compound	system	functional	remark	C_Q(²H) [MHz]	EFG asymmetry parameter η
amorphous InGaZnO4 of low density (5.24 g/cm³)	H atom (of a hydroxyl; nearest O at 1.005 and 1.68 Å; its O has Ga at 1.88 Å (which has 4 O), Zn at 1.93 Å (4 O)) at interstitial H (charge +1; as a hydroxyl; nearest metals Ga at 2.5 Å, Zn at 2.5 Å, Zn at 2.9 Å, In at 3.1 Å and In at 3.4 Å)	HSE06 on r2SCAN geometries	such values missed their lab check, which had only other elements; a learned potential made the glass	0.183	0.14